HgZnSSe [P2221], (110) surface, 16.3 Å film by WC (remark: doubtful: it includes the strain energy of another functional's geometry) => surface energy 0.26 J/m2